Simulation summary

According to BEEF-vdW, a (100) slab of scandium manganese germanide ScMnGe [P4/nmm] (9.5 Å film) has a density of states within about 0.2 eV of the Fermi level of 0.774 states/eV per atom, a spin polarisation near the Fermi level of -18.63 % and a largest spin moment on one atom of 2.806 μB.
At the DFT (PBEsol) level, a neutral missing silver atom (v_{Ag}) in a sheet of silver hafnium chloride Ag2HfCl6 (36-atom cell, from the pure elements) shows a formation energy of 0.62 eV.
At the DFT (PBEsol) level, a (010) slab of Al5NP3As [Imm2] (7.5 Å film) shows a mean distance to the nearest neighbour of 2.207 Å, a distance between the film's outermost nuclei of 6.812 Å and a shortest distance between two atoms of 1.867 Å.
According to HSE06 hybrid DFT, the (010) surface of In2Ga3P2Sb3 [Cm] (6.4 Å film) has a surface energy of 0.55 J/m².
According to HSEsol, an atomically thin sheet of lanthanum tin iodide La2SnI2 [P-3m1] (2 layers) has a calculated band gap of 0.49 eV.
According to HSEsol, a (001) slab of Ba-Ca-Mg compound Ba3CaMg [Cmcm] (12.5 Å film) has a work function of 2.48 eV.
According to DFT-LDA, a (010) slab of WSb2S [C2/m] (7.9 Å film) has a density of states within about 0.2 eV of the Fermi level of 0.528 states/eV per atom.
According to DFT-LDA, the (100) surface of SrMgHfPt2 [I-4m2] (8.7 Å film) has a calculated band gap of 0.00 eV.
According to DFT (PBEsol), chlorine at the oxygen position (Cl_{O}) (site 6 of 6) in calcium lanthanum niobium oxide Ca2LaNbO6 [Pc] (1 in 24) has a substitution energy of 3.31 eV.
At the HSE12 level, a (100) slab of Li2HgSiSe4 [I-42m] (8.6 Å film) shows an ionization energy of 5.65 eV.
According to DFT (PBEsol), a (110) slab of iron aluminum silicide Fe2AlSi [P4/mmm] (7.9 Å film) has a surface energy of 2.48 J/m².
At the r2SCAN meta-GGA level, Tl substituting for In in La2Ir4InGa3 [P-4m2] (1 in 4) shows a substitution energy of 1.04 eV.
At the HISS level, a neutral hafnium self-interstitial (Hf_{i}) in Hf-Nb-Al compound Hf2NbAl [Cmcm] (32-atom cell) shows a density of states within about 0.4 eV of the Fermi level of 0.636 states/eV per atom.
According to rev-vdW-DF2, a film, in (101) orientation, of La-Sc-Zn compound LaSc5Zn4 (about 10 Å thick (on the ordered crystal's own axes)) has a work function of 3.63 eV.
At the SevenNet-l3i5 (machine-learned potential) level, the Mg-Y-Ni-Ga compound MgYNi2Ga2 [P-3m1] shows a volume of 16.9 Å³ per atom.
At the r2SCAN+SOC level, a (101) slab of Ta-Rh compound TaRh [P4/mmm] (4.6 Å film) shows a surface energy of 2.29 J/m².